DFT results

With WC, we obtain for rocksalt CaTe (-2% [001] uniaxial strain) an E(ε) − E(0) of 3.847 meV atom⁻¹ and a σ (uniaxial, tension positive) of -2.045 GPa. With SevenNet-0+D3(BJ) (machine-learned potential), we obtain for Zn₂Cd₄SeTe₅ (space group Pmm2) (ε_biax = +2.4% in the (010) plane, all other strains zero) an E(ε) − E(0) of 10.19 meV atom⁻¹ and a mean biaxial stress (tension positive) of 2.025 GPa. With r2SCAN, we obtain for In6As5N (space group P31m) (+1.2% biaxial strain in the (0001) plane) an E(ε) − E(0) of 2.775 meV atom⁻¹ and a mean biaxial stress (tension positive) of 1.540 GPa. With PBE+D3(BJ), we obtain for Nb₂WMoS₈ (space group Cm) (-4.5% [001] uniaxial strain) an E(ε) − E(0) of 24.02 meV atom⁻¹ and a σ (uniaxial, tension positive) of -9.491 GPa. Calculations on BaSrTi₂O₆ (space group P4/mmm) (ε_biax = +2.4% in the (100) plane, all other strains zero) with CHGNet 0.3.0 (machine-learned potential) yield an E(ε) − E(0) of 15.78 meV atom⁻¹ and a mean biaxial stress (tension positive) of 7.843 GPa. Calculations on Ge₃Sn₂SiN₈ (space group Pm) (+3% [100] uniaxial strain) with PET-OMat-S (machine-learned potential) yield an E(ε) − E(0) of 5.847 meV atom⁻¹ and a σ (uniaxial, tension positive) of 4.703 GPa. With PET-MAD-S 1.6 (machine-learned potential), we obtain for AlGaHfMoO₈ (space group Cm) (under biaxial strain of -2.4% in the (010) plane) an E(ε) − E(0) of 15.48 meV atom⁻¹ and a mean biaxial stress (tension positive) of -8.748 GPa. Calculations on galena (PbS) (space group Fm-3m) (-1.2% uniaxial strain along [001]) with r2SCAN yield an E(ε) − E(0) of 1.842 meV atom⁻¹ and a σ (uniaxial, tension positive) of -1.858 GPa. With Stillinger-Weber (force field), we obtain for CdZn₅S₆ (space group Cm) (ε_biax = +2.4% in the (100) plane, all other strains zero) an E(ε) − E(0) of 12.48 meV atom⁻¹ and a mean biaxial stress (tension positive) of 3.951 GPa. Calculations on HfZr₃Se₈ (space group P3̄m1) (under biaxial strain of +1.5% in the (0001) plane) with LDA yield an E(ε) − E(0) of 4.169 meV atom⁻¹ and a mean biaxial stress (tension positive) of 1.961 GPa. With MACE-MPA-0 (machine-learned potential), we obtain for Ti2Si3C5 (space group R3m) (+3% biaxial strain in the (0001) plane, other dimensions held) an E(ε) − E(0) of 28.12 meV atom⁻¹ and a mean biaxial stress (tension positive) of 11.85 GPa. Calculations on ScCo₃P₂ (space group P6/mmm) (sheared by +1.2% between the [11̄00] and [0001] axes) with PET-OMat-S (machine-learned potential) yield an E(ε) − E(0) of 0.441 meV atom⁻¹ and a tangential stress of 0.934 GPa. With PET-MAD-S 1.6 (machine-learned potential), we obtain for HfZrO₄ (space group Pc) (under biaxial strain of -1.5% in the (001) plane) an E(ε) − E(0) of 7.480 meV atom⁻¹ and a mean biaxial stress (tension positive) of -7.318 GPa. With PET-OMat-S (machine-learned potential), we obtain for Bi2RuFeO6 (space group R3) (+1% biaxial strain in the (0001) plane) an E(ε) − E(0) of 1.791 meV atom⁻¹ and a mean biaxial stress (tension positive) of 2.162 GPa. With PBEsol, we obtain for B3 ZnO (under biaxial strain of -3% in the (110) plane) an E(ε) − E(0) of 14.07 meV atom⁻¹ and a mean biaxial stress (tension positive) of -6.023 GPa. Calculations on CsCl-type CsI (space group Pm-3m) (-3.6% biaxial strain in the (110) plane, other dimensions held) with PET-OMAD-S (machine-learned potential) yield an E(ε) − E(0) of 12.28 meV atom⁻¹ and a mean biaxial stress (tension positive) of -1.331 GPa. With PBEsol, we obtain for a sheet of Bi2Te3 (+0.5% biaxial strain in its plane) an E(ε) − E(0) of 0.339 meV atom⁻¹ and an average in-plane stress σ2D (+ tensile, − compressive) of 0.351 N/m. Calculations on an isolated sheet of BiSbTe₃ (biaxial in-plane strain ε = +3%) with PBEsol yield an E(ε) − E(0) of 12.51 meV atom⁻¹ and an average in-plane stress σ2D (+ tensile, − compressive) of 1.986 N/m. With PW91, we obtain for AgAsO₂ (space group C2) (+1.5% [001] uniaxial strain) an E(ε) − E(0) of 0.534 meV atom⁻¹ and a σ (uniaxial, tension positive) of 0.661 GPa. Calculations on Cs2HgS2 (space group Pbam) (+2.4% biaxial strain in the (010) plane) with PBEsol yield an E(ε) − E(0) of 3.007 meV atom⁻¹ and a mean biaxial stress (tension positive) of 0.564 GPa. With PBE+D3(BJ), we obtain for MoSTe (space group R3m) (+2.4% biaxial strain in the (0001) plane) an E(ε) − E(0) of 14.47 meV atom⁻¹ and a mean biaxial stress (tension positive) of 4.575 GPa. Calculations on AuCuSn₈ (space group C222) (sheared by +1.5% between the [100] and [001] axes) with r2SCAN yield an E(ε) − E(0) of 0.497 meV atom⁻¹ and a tangential stress of 0.452 GPa. With PET-OMAD-S (machine-learned potential), we obtain for TiTaRe₂ (space group Pmmm) (under biaxial strain of -1% in the (010) plane) an E(ε) − E(0) of 3.294 meV atom⁻¹ and a mean biaxial stress (tension positive) of -3.454 GPa. With PET-OMat-S (machine-learned potential), we obtain for Ti₄MoN₅ (space group R3̄m) (under biaxial strain of +1% in the (0001) plane) an E(ε) − E(0) of 2.316 meV atom⁻¹ and a mean biaxial stress (tension positive) of 3.811 GPa.